Simulation summary

compound; space group; method; K0 [GPa]
Ag4 Se5 Te1; I4/m, #87; r²SCAN+rVV10; 75
In2 S4 Sc1; R3̄m, #166; r²SCAN+rVV10; 36
Ge3 Se4; C2/m, #12; r²SCAN+rVV10; 56
Ti1 W4 Zr1; F4̄3m, #216; r2SCAN meta-GGA; 224
Fe3 Ge2 In1; P6/mmm, #191; r2SCAN meta-GGA; 117
Cu3 Ga3 Hg2 Te8; P4̄, #81; r²SCAN+rVV10; 53
Ag1 O2 Y1; R3̄m, #166; r2SCAN meta-GGA; 116
Ge2 O7 Y2; C2/m, #12; r2SCAN meta-GGA; 132